First-principles data

According to HISS, a regular Si-Si bond with added 2 F near the interface of SiO2 on Si0.75Ge0.25(001) strained to Si (1.5 Å into the Si0.75Ge0.25 from interface 1) (remark: one site in one model; shallow levels aren't counted; includes a wider rearrangement of the stack; its depth differs with its charge) has a lowest-energy charge state over the entire Si0.75Ge0.25 bandgap of 0.00 e.